DFT results

1. InGaZnO$_{4}$ (amorphous, quench rate = 270 K/ps), O atom (bonded to 2 In, 1 Ga and 1 Zn at 1.86 to 2.30 Å), pristine structure from quench run 5: LAK on r2SCAN geometries (remark: such values missed their lab check; a learned potential made the glass) NQCC C_Q for ¹⁷O -1.92 MHz